Q: What does RPA@r2SCAN give for CaC2-type yttrium dicarbide (remark: doubtful: it includes the strain energy of another functional's geometry)?
A: The formation energy from the elements is -0.37 eV per atom.
Measurements on YC2 (I4/mmm) find a formation enthalpy of -26 kcal/mol (298.15 K).

Q: What does MS-B86bl give for GaAg<sub>2</sub>LaS<sub>4</sub> (space group I-4)?
A: The formation energy from the elements is -0.80 eV per atom.

Q: What does vdW-DF-cx give for TiZr<sub>2</sub>HfO<sub>8</sub> (space group Cmm2) (remark: doubtful: it includes the strain energy of another functional's geometry)?
A: The formation energy from the elements is -3.55 eV per atom.

Task: estimate the rVV10 result for InSiS<sub>3</sub> (space group C2/m).
Answer: formation energy from the elements -0.65 eV per atom